1. gas-phase reaction ReO3Et → ReO3H + C2H4: CCSD(T)//PBE0-D3(BJ) (remark: not checked against measurements) Δ‡H at 298 K (one step) 253.0 kJ mol⁻¹
2. amorphous In-Ga-Zn oxide (In:Ga:Zn = 1:1:2), Zn atom (bonded to 4 O; 3.26 Å from the defect) at an O vacancy holding one H (charge +1; as H on metal; the missing O was bonded to 1 Ga and 2 Zn; nearest metals Ga at 1.8 Å, Zn at 2.0 Å, Zn at 2.5 Å, Zn at 3.5 Å and Zn at 3.7 Å): r2SCAN (remark: not checked against measurements; a learned potential made the glass; without the cell's charged background, about 0.2 eV higher per unit of positive charge; with the core hole its sign may differ) Zn 1s BE shift (initial state only) vs. mean Zn BE of the defect-free film 0.28 eV, ΔEB(Zn 1s, initial state) with respect to the same site in the defect-free cell 0.04 eV
3. gaseous ZrCl2Br, name: bromodichlorozirconium: ωB97X-D3(BJ) zero point energy (ZPE) 0.083 eV
4. a-InGaZnO4 at a low density of 4.75 g/cm³, O atom (neighbours Ga at 1.91 Å (which has 4 O), In at 1.99 Å (4 O), In at 2.04 Å (5 O); 2.8 Å from the defect) at an O vacancy holding one H (charge +1; as H on metal; the missing O was bonded to 2 In and 1 Ga; nearest metals Ga at 1.8 Å, In at 2.3 Å, In at 2.7 Å, Zn at 3.2 Å and In at 3.5 Å): r2SCAN (remark: not checked against measurements; a learned potential made the glass; without the cell's charged background, about 0.2 eV higher per unit of positive charge; with the core hole its sign may differ) O 1s BE shift (initial state only) vs. mean O BE of the defect-free film 0.25 eV, ΔEB(O 1s, initial state) with respect to the same site in the defect-free cell 0.36 eV
5. aluminum nitride [P63mc, hexagonal], Sb_N at the (10-10) IDB* inversion domain boundary, charge 0: PBEsol on r2SCAN geometries (remark: not checked against measurements) segregation energy at the site closest to the fault plane (negative = bound) 0.154 eV, minimum segregation energy among sites near the fault, negative if attractive -0.052 eV
6. p(2×2)-O/Ir(111) (0.25 ML, fcc hollow), C atom (in C2F3O2; bonded to 3 F and C) of reacted CF3COOH (split into C2F3O2 (on Ir) and H (on O)), coverage 0.98 per nm²: RPBE ΔSCF on r2SCAN+rVV10 geometries (remark: its lab check passed, but had no case like this; other products may be lower) C 1s binding energy (referenced to the Fermi level, calibrated to one measured line) 291.58 eV
7. MoO2I2(a) + AlH3(a) → AlH3I(a) + MoO2I(a) on a Mo(110) surface: rev-vdW-DF2 (remark: this method puts whole depositions too far uphill; a bond is so stretched that an adsorbate may be little more than its pieces) reaction energy with each species adsorbed separately 0.39 eV
8. gas-phase dissociation Ga(acac)2⁺ → Ga(acac)⁺ + acac, acac: acetylacetonato: ωB97M-V//ωB97X-D3(BJ) (remark: not checked against measurements) E_diss at 0 K 5.30 eV
9. the reaction NH3* + O* → NH2* + OH* on Mo/N-terminated β-Mo2N(001): harmonic transition-state theory on RPBE//rev-vdW-DF2 lg(k_rev/s⁻¹) at 300 °C, site-normalised, unit coverages 13.1
10. h-boron nitride [P63/mmc, hexagonal], V_N center, at the measured lattice, charge 0, spin 1/2, about Cs symmetry, nucleus: N with 3 B at 1.44 to 1.45 Å, 3.94 Å from the atom with the most spin, mean of 2 alike: r2SCAN on HSE06 geometries (remark: in a test radical the isotropic part was over 25% off the all-electron value) isotropic part of the nitrogen-14 hyperfine tensor 0.84 MHz, b(¹⁴N) in A∥ = a + 2b 0.28 MHz
11. hydrogenated amorphous silicon (a-Si:H) containing 10% hydrogen (H12Si108 supercell), reaction Si-Si + H2O → Si-OH + H-Si of one molecule with one Si-Si bond, at one 2.43 Å bond picked for a low transition state and for a low product, with the attacked Si bonded to 4 Si, and the leaving Si to 4 Si at angles of 62°, 91° and 119° to the bond: r2SCAN on r2SCAN+rVV10 geometries (remark: the same calculation in r2SCAN+rVV10 missed its lab check on reaction energies; a learned potential made the glass; some cells of the glass have a lower form) ΔE_rxn (vs. free molecule + empty glass, negative = favourable) -1.70 eV
12. the reaction Ru(CH2C(CH)CH2)* → Ru* + CH2C(CH)CH2* on Al-terminated RuAl(100): optB88-vdW//rev-vdW-DF2 (remark: this method puts whole depositions too far uphill) reaction energy with each species adsorbed separately 0.00 eV
13. isolated neutral Ti–Hg atom pair, lowest electronic state found, relative to the separate atoms: scalar-relativistic Hartree-Fock (remark: not checked against measurements) V(r = 1.3 Å) 53.05 eV, V(r = 1.4 Å) 37.32 eV, V(r = 1.5 Å) 26.56 eV, V(r = 1.6 Å) 19.11 eV, V(r = 1.8 Å) 9.874 eV, V(r = 2 Å) 5.216 eV
14. gaseous InMe(NEtMe)⁺, singlet, cation of: (ethylmethylamido)(methyl)indium: ωB97X-D3(BJ) distance from central In to ligand C 2.071 Å, distance between In and N 1.934 Å, C–In–N interatomic angle 178 °
15. addition channel of the gas-phase WO2Cl2 + NH3 reaction leading to W(NH2O)(OH)Cl2: PBE0-D3(BJ)//ωB97X-D3(BJ) (remark: not checked against measurements; strong spin-orbit coupling is left out) enthalpy of reaction at 298 K 260.4 kJ mol⁻¹
16. the reaction Al(C2H5)2Cl* → Al(C2H5)2* + Cl* on Al/Co-terminated CoAl(110): harmonic transition-state theory on rev-vdW-DF2 (remark: this method missed its lab check on barriers) log10 of the forward rate constant in s⁻¹ at 200 °C 12.4, log10 of the forward rate constant in s⁻¹ at 300 °C 12.5, log10 of the forward rate constant in s⁻¹ at 400 °C 12.5, lg(k_rev/s⁻¹) at 300 °C, site-normalised, unit coverages 10.3, log10 of the reactive uptake coefficient per gas-surface collision at T = 300 °C 0.0